DFT results

[r²SCAN] plutonium hydride PuH2 (Fm-3m, #225): E_form = -0.64 eV atom⁻¹ [measured: formation enthalpy = -33.3 kcal/mol, or -0.481 eV/atom (298 K)]
[r²SCAN] europium chromium oxide Eu2Cr2O7 (C2/m, #12), 151Eu Mössbauer spectrum: δIS (Eu, rel. to EuF3) = -4.2 mm/s
[r²SCAN] intermetallic Tb3Al2 (P42/mnm, #136) (remark: 4f moments left out): normalized volume derivative of the magnetic moment, (V/M)(dM/dV) = 0.46, bulk modulus = 61.1 GPa
[r2SCAN shifted to the HSE06 gap] Ca2TiO4 (Pnma): long-wavelength limit of the optical refractive index n∞ = 1.82, optical permittivity ε_opt = 3.30, n(589 nm) = 1.85, birefringence Δn at long wavelengths = 0.055, refractive-index anisotropy at 589 nm = 0.058, constringence = 39
[r²SCAN] intermetallic ScMgIrCu (F-43m, #216): average volume per atom = 15.8 A^3/atom
[r²SCAN] MgPd2In3 (Cmcm): E_form = -0.51 eV atom⁻¹
[HSE06] CsCl-type InRh (Pm-3m, #221): calculated energy band gap = 0.00 eV
[r²SCAN] intermetallic Sc4Rh2Pt3 (C2/m, #12): density of states at the Fermi level = 0.40 per eV per atom
[r²SCAN] CaYZn2 (P4/mmm): CIELAB lightness L* = 74, redness (a*) = 0.00, color parameter b* = -1, CIELAB chroma = 1
[r2SCAN+U+rVV10 shifted to the HSE06 gap] thallium calcium titanium bromide TlCaTiBr6 (C2/c, #15): calculated optical absorption onset relative to Eg = 0.12 eV, energy at which direct absorption first reaches 10 per micrometre = 3.96 eV, direct-transition absorption coefficient α(589 nm) = 0.00 per μm, theoretical maximum power conversion efficiency of a 0.5 μm thick solar cell from direct absorption = 6.1 %
[r2SCAN+rVV10] O4SSn (Pnma, #62): second-order elastic constant C11 = 48.7 GPa, second-order elastic constant C12 = 37.5 GPa, second-order elastic constant C13 = 3.1 GPa, second-order elastic constant C22 = 78.0 GPa, second-order elastic constant C23 = 17.5 GPa, second-order elastic constant C33 = 51.0 GPa
[r²SCAN] sodium protactinium sulfide Na5PaS5 (C2/m, #12): hole effective mass at 5° from the c axis = 1.9 m_e, hole mass 5° off the bc-plane normal = 4.4 m_e, hole eff. mass (b direction) = 4.5 m_e